[DFT (PBEsol)] GaAlPtRh2IrMn2 (I2_12_12_1): formation energy = -0.53 eV/atom
[DFT (PBEsol)] In3Pt2 (P-3m1): formation energy = -0.49 eV/atom
[DFT (PBEsol)] Co2Pt2PdNi (P4mm): formation energy = -0.04 eV/atom
[optB86b-vdW] LaPtPdIn (P63mc) (remark: doubtful: it includes the strain energy of another functional's geometry): formation energy = -0.87 eV/atom
[mBEEF] ordered K1.5Rb0.5Al2As2O (P1) (remark: doubtful: it includes the strain energy of another functional's geometry): formation energy = -1.33 eV/atom
[r2SCAN+rVV10] HfTi3Si4 (Pmc21): formation energy = -0.82 eV/atom
[DFT (PBEsol)] BaPtPdIn2 (P4/nmm): formation energy = -0.64 eV/atom
[DFT (r2SCAN)] CuPtNb (P-6m2): formation energy = -0.43 eV/atom
[r2SCAN+rVV10] Ga3PtMg (I4mm) (remark: doubtful: it includes the strain energy of another functional's geometry): formation energy = -0.44 eV/atom
[DFT (PBEsol)] InMnTi2 (P4/mmm): formation energy = -0.28 eV/atom
[hybrid DFT (HSE06)] VTi3CN3 (R3m) (remark: doubtful: it includes the strain energy of another functional's geometry): formation energy = -1.49 eV/atom
[r2SCAN+SOC] AgPtY (Cmcm): formation energy = -0.87 eV/atom